formula & system & functional & remark & k$_{ion}$ (Maxwellian electrons, k$_{BT}$ = 2 eV) [m³/s] & k$_{ion}$ (Maxwellian electrons, k$_{BT}$ = 3 eV) [m³/s] & k$_{ion}$ (Maxwellian electrons, k$_{BT}$ = 5 eV) [m³/s] & k$_{ion}$ (Maxwellian electrons, k$_{BT}$ = 10 eV) [m³/s] \\
\hline
gaseous MnH(CO)5 & name: pentacarbonylhydridomanganese & binary-encounter-Bethe (BEB) theory on Hartree-Fock orbitals with an ωB97M-V threshold & not checked against measurements; its ionization threshold is unsure; Hartree-Fock's electronic state may differ from DFT's & 3.4e-16 & 2.3e-15 & 1.5e-14 & 8.4e-14 \\
gaseous AlCl2(OiPr) & name: dichloro(isopropoxo)aluminium & binary-encounter-Bethe (BEB) theory on Hartree-Fock orbitals with an ωB97M-V threshold & not checked against measurements & 2e-16 & 2.2e-15 & 1.8e-14 & 1.1e-13 \\
gaseous NiCl2(NH3) & name: amminedichloronickel & binary-encounter-Bethe (BEB) theory on Hartree-Fock orbitals with an ωB97M-V threshold & not checked against measurements; Hartree-Fock's electronic state may differ from DFT's & 2.4e-16 & 2.2e-15 & 1.5e-14 & 8.1e-14 \\
gaseous Fe(CO)3(NCMe) & name: (acetonitrile)tricarbonyliron & binary-encounter-Bethe (BEB) theory on Hartree-Fock orbitals with an ωB97M-V threshold & not checked against measurements; Hartree-Fock's electronic state may differ from DFT's & 5.8e-16 & 3.1e-15 & 1.7e-14 & 9.3e-14 \\
gaseous Ir(Me-amd)(C2H4)2 & name: (N,N'-dimethylacetamidinato)bis(ethylene)iridium & binary-encounter-Bethe (BEB) theory on Hartree-Fock orbitals with an ωB97M-V threshold & not checked against measurements; Hartree-Fock's electronic state may differ from DFT's & 1.5e-15 & 9e-15 & 4.8e-14 & 2.3e-13 \\
gaseous GaCl3(PH3) & name: trichloro(phosphine)gallium & binary-encounter-Bethe (BEB) theory on Hartree-Fock orbitals with an ωB97M-V threshold & not checked against measurements & 2.6e-16 & 2.7e-15 & 2e-14 & 1.1e-13 \\
gaseous Ti(NH2)2(NMe2)2 & name: diamidobis(dimethylamido)titanium & binary-encounter-Bethe (BEB) theory on Hartree-Fock orbitals with an ωB97M-V threshold & not checked against measurements; Hartree-Fock's electronic state may differ from DFT's & 8.4e-16 & 5.6e-15 & 3.3e-14 & 1.7e-13 \\
gaseous As(SH)2 & name: bis(sulfanyl)arsenic & binary-encounter-Bethe (BEB) theory on Hartree-Fock orbitals with an ωB97M-V threshold & not checked against measurements & 7.2e-16 & 4.5e-15 & 2.4e-14 & 1e-13 \\
gaseous LaCl2(NEtMe) & name: dichloro(ethylmethylamido)lanthanum & binary-encounter-Bethe (BEB) theory on Hartree-Fock orbitals with an ωB97M-V threshold & not checked against measurements; Hartree-Fock's electronic state may differ from DFT's & 6.4e-16 & 4.9e-15 & 3e-14 & 1.5e-13 \\
gaseous InF3 & name: indium trifluoride & binary-encounter-Bethe (BEB) theory on Hartree-Fock orbitals with an ωB97M-V threshold & not checked against measurements & 1.5e-17 & 2.5e-16 & 3e-15 & 2.5e-14 \\
gaseous YH(NHMe)2 & name: hydridobis(methylamido)yttrium & binary-encounter-Bethe (BEB) theory on Hartree-Fock orbitals with an ωB97M-V threshold & not checked against measurements; Hartree-Fock's electronic state may differ from DFT's & 7.7e-16 & 5e-15 & 2.7e-14 & 1.2e-13 \\
gaseous NbF2Cl3 & name: trichlorodifluoroniobium & binary-encounter-Bethe (BEB) theory on Hartree-Fock orbitals with an ωB97M-V threshold & not checked against measurements; Hartree-Fock's electronic state may differ from DFT's & 9.2e-17 & 1.2e-15 & 1.1e-14 & 7.4e-14 \\
gaseous Hf(NMe2)4 & name: tetrakis(dimethylamido)hafnium (TDMAH) & binary-encounter-Bethe (BEB) theory on Hartree-Fock orbitals with an ωB97M-V threshold & not checked against measurements; Hartree-Fock's electronic state may differ from DFT's & 1.5e-15 & 9.2e-15 & 5.1e-14 & 2.5e-13 \\
gaseous AsH(NHMe)2 & name: bis(methylamino)arsine & binary-encounter-Bethe (BEB) theory on Hartree-Fock orbitals with an ωB97M-V threshold & not checked against measurements & 4.9e-16 & 3.5e-15 & 2e-14 & 1e-13 \\
gaseous W(vinyl)Cl5 & name: pentachloro(vinyl)tungsten & binary-encounter-Bethe (BEB) theory on Hartree-Fock orbitals with an ωB97M-V threshold & not checked against measurements; Hartree-Fock's electronic state may differ from DFT's & 3.6e-16 & 3.6e-15 & 2.7e-14 & 1.5e-13 \\
gaseous WI & name: tungsten monoiodide & binary-encounter-Bethe (BEB) theory on Hartree-Fock orbitals with an ωB97M-V threshold & not checked against measurements; its ionization threshold is unsure; Hartree-Fock's electronic state may differ from DFT's & 1.2e-15 & 6.8e-15 & 3.2e-14 & 1.2e-13 \\
gaseous Li(dmae) & name: (2-dimethylaminoethoxo)lithium & binary-encounter-Bethe (BEB) theory on Hartree-Fock orbitals with an ωB97M-V threshold & not checked against measurements & 6.4e-16 & 4e-15 & 2.2e-14 & 1.1e-13 \\
gaseous IrClBr2 & name: dibromochloroiridium & binary-encounter-Bethe (BEB) theory on Hartree-Fock orbitals with an ωB97M-V threshold & not checked against measurements; Hartree-Fock's electronic state may differ from DFT's & 3.1e-16 & 2.9e-15 & 2e-14 & 1.1e-13 \\
gaseous OsBr4 & name: osmium tetrabromide & binary-encounter-Bethe (BEB) theory on Hartree-Fock orbitals with an ωB97M-V threshold & not checked against measurements; Hartree-Fock's electronic state may differ from DFT's; a ground state's spin is unsure & 6.9e-16 & 5.2e-15 & 3.2e-14 & 1.5e-13 \\
gaseous TaCl3(OMe) & name: trichloro(methoxo)tantalum & binary-encounter-Bethe (BEB) theory on Hartree-Fock orbitals with an ωB97M-V threshold & not checked against measurements; Hartree-Fock's electronic state may differ from DFT's & 4.5e-16 & 3.2e-15 & 2.1e-14 & 1.1e-13 \\
gaseous IrH2F & name: fluorodihydridoiridium & binary-encounter-Bethe (BEB) theory on Hartree-Fock orbitals with an ωB97M-V threshold & not checked against measurements; Hartree-Fock's electronic state may differ from DFT's & 1.6e-16 & 1.4e-15 & 9.3e-15 & 5e-14 \\
gaseous Mo(NtBu)(OH)2 & name: (tert-butylimido)dihydroxomolybdenum & binary-encounter-Bethe (BEB) theory on Hartree-Fock orbitals with an ωB97M-V threshold & not checked against measurements; Hartree-Fock's electronic state may differ from DFT's; a ground state's spin is unsure & 9e-16 & 5.1e-15 & 2.8e-14 & 1.4e-13 \\
gaseous FeOF2 & name: difluorooxoiron & binary-encounter-Bethe (BEB) theory on Hartree-Fock orbitals with an ωB97M-V threshold & not checked against measurements; its ionization threshold is unsure; Hartree-Fock's electronic state may differ from DFT's & 1.6e-17 & 2.4e-16 & 2.7e-15 & 2.2e-14 \\
gaseous Zn(OH)(dmap) & name: (1-dimethylamino-2-propoxo)(hydroxo)zinc & binary-encounter-Bethe (BEB) theory on Hartree-Fock orbitals with an ωB97M-V threshold & not checked against measurements & 3.4e-16 & 2.9e-15 & 2e-14 & 1.2e-13 \\